Simulation summary

Within PBEsol on HSE06 geometries, the Ta_Hf-Mg_Hf associate in o-HfO₂ (Pca2₁) (charge -2, spin 1/2, about C1 symmetry, nucleus: Hf with 7 O at 1.98 to 2.27 Å, 3.88 Å from the atom with the most spin) (remark: hardly checked against measurements for such a metal; the electron may be partly the host's own; the isotropic part lacks core polarization) is found to have a ¹⁷⁷Hf isotropic hyperfine parameter a_iso of 6.99 MHz and a ¹⁷⁷Hf dipolar HFC A_dip (A∥ = A_iso + 2A_dip) of 0.55 MHz.